cubic Zr₄BN₃ (Pm3̄m) / r2SCAN+rVV10 / atomic volume 12.6 Å^3/atom
Pt11ZnGe24 (P2/m) / DFT-r2SCAN / atomic volume 17.8 Å^3/atom